Computed values

Crystal, Space group, System, Functional, VBM depth below vacuum [eV]
As3GaIn2(100), "I-4m2, #119", 6.3 Å film, optB88-vdW, 4.97